MgZnO2, Pmc2₁ phase, with 6.25% of Zn replaced by Zr (1.3 × 10^21 cm^-3), ordered-alloy model without spin-orbit coupling, periodic arrangement of neutral dopant atoms, undoped bulk r2SCAN cell dimensions
functional: LAK on r2SCAN geometries
remark: not checked against measurements
mean energy of the Zr d level in the conduction band (above the valence band edge): 5.63 eV
bottom of the Zr d level in the conduction band (above the valence band edge): 5.14 eV
top of the Zr d level in the conduction band (above the valence band edge): 6.18 eV
filling of the Zr d level in the conduction band: 0.0 %
share on Zr of the Zr d level in the conduction band: 58 %